compound, symmetry, case, functional, result
MgZn2S2Se, Imm2, "(100) surface, 3.9 Å film", r²SCAN+D3(BJ), calculated minimum direct energy gap 3.279 eV
WMoSeTe3, Pmn2_1, "2D form, 2-layer stack", MVS, calculated minimum direct energy gap 0.965 eV
In2AlBSb4, Cm, "(010) face, 10.7-Å-thick slab", DFT-r2SCAN, calculated minimum direct energy gap 0.620 eV
GaAl3N2P2, P3m1, "(11-20) surface, 8.7 Å film", GAM, calculated minimum direct energy gap 1.271 eV
CsCl2, I4/mmm, -, HSE12s, calculated minimum direct energy gap 4.238 eV
orthorhombic TlO4Cl, Pnma, "(001) face, 11.2-Å-thick slab", HISS, calculated minimum direct energy gap 6.998 eV
SnHgS2, P-3m1, -, HSEsol, calculated minimum direct energy gap 1.034 eV
CsAg3Se2, C2/m, "(100) face, 7.6-Å-thick slab", GW (G0W0@r²SCAN), calculated minimum direct energy gap 1.840 eV
Fr2KAlCl6, Fm-3m, "(110) face, 15.0-Å-thick slab", N12-SX, calculated minimum direct energy gap 5.259 eV
FrRb2TaTe4, I-42m, -, HISS, calculated minimum direct energy gap 2.323 eV; hole effective mass mh* harmonically averaged over directions 0.900 m_0
CsKS, P4/nmm, -, MVS, calculated minimum direct energy gap 3.377 eV
Cd6Se5Te, P31m, -, vdW-DF, calculated minimum direct energy gap 0.739 eV